Simulation summary

Task: estimate the r2SCAN meta-GGA result for silver substituting for hafnium in hafnium zirconate (#4) (atomically ordered alloy) (remark: the spin is unsure).
Answer: unpaired electrons (charge +1) 0.0, unpaired electrons (charge 0) 1, unpaired electrons (charge -1) 0.0, unpaired electrons (charge -2) 1, unpaired electrons (charge -3) 0.0 and local moment on the Ag atom (charge 0, in its PAW sphere) 0.23 μB